Computed values

Zr4NbN4 (100) (I4/m), 10.6 Å thick
functional: r²SCAN+D3(BJ)+SOC
remark: doubtful: it includes the strain energy of another functional's geometry
surface energy: 2.56 J/m2

HfTiCu3 (100) (P4/nmm), 9.5 Å thick
functional: r2SCAN meta-GGA
surface energy: 2.22 J/m2

Ti4SnBiN2 (11-20) (P-6m2), 8.0 Å thick
functional: DFT (PBEsol)
surface energy: 1.52 J/m2

CaZnPH (11-20) (P63mc), 6.0 Å thick
functional: HISS
remark: doubtful: it includes the strain energy of another functional's geometry
surface energy: 0.81 J/m2

Co3CuAl4 (110) (P4/mmm), 10.0 Å thick
functional: BEEF-vdW
remark: doubtful: it includes the strain energy of another functional's geometry
surface energy: 1.99 J/m2

Co4Ga3Ge (P4/mmm), (110) surface, 4.0 Å film
functional: r2SCAN meta-GGA
remark: doubtful
surface energy: 1.30 J/m2

AgAl5 (10-10) (P-3m1), 12.4 Å thick
functional: r²SCAN+SOC
surface energy: 0.98 J/m2

NbNiSi2 (P4/nmm), (100) surface, 5.3 Å film
functional: TM
remark: doubtful: it includes the strain energy of another functional's geometry
surface energy: 2.76 J/m2

YIr4Ga6 (001) (I-42m), 9.2 Å thick
functional: HSE06 hybrid DFT
remark: doubtful: it includes the strain energy of another functional's geometry
surface energy: 1.72 J/m2

Ca3CrN3 (001) (Cmcm), 5.0 Å thick
functional: DFT (PBEsol)
surface energy: 0.85 J/m2

Au3Ge2 (010) (P-1), 5.3 Å thick
functional: HSE06 hybrid DFT
remark: doubtful: it includes the strain energy of another functional's geometry
surface energy: 0.47 J/m2

Ti3AgS6 (11-20) (R-3), 8.8 Å thick
functional: r²SCAN+D3(BJ)-ATM
surface energy: 0.68 J/m2

NbCoP (Pnma), (010) surface, 5.4 Å film
functional: r²SCAN+rVV10
surface energy: 2.97 J/m2

Ca3Pd2Ag (110) (P4/mmm), 10.0 Å thick
functional: BEEF-vdW
remark: doubtful: it includes the strain energy of another functional's geometry
surface energy: 0.67 J/m2

Mg2Ir3Sb (10-10) (P-3m1), 7.7 Å thick
functional: r2SCAN meta-GGA
surface energy: 1.71 J/m2

Li2BaSrSb2 (P-3m1), (11-20) surface, 4.8 Å film
functional: r2SCAN meta-GGA
surface energy: 0.59 J/m2